Simulation summary

When BClBrI in P21/m is calculated with rVV10, the mean atomic volume is 31.2 A^3/atom.

When Cd₅SSe₃Te in I4mm, No. 107 is calculated with DFT (r2SCAN), the ρ is 6.720 g/cm3, the average nearest-neighbor distance ⟨d_NN⟩ is 2.750 Å, the lattice parameter a is 4.043 Å, the lattice parameter c is 28.99 Å and the avg. NN distance at the Cd site (6 neighbors) is 2.876 Å.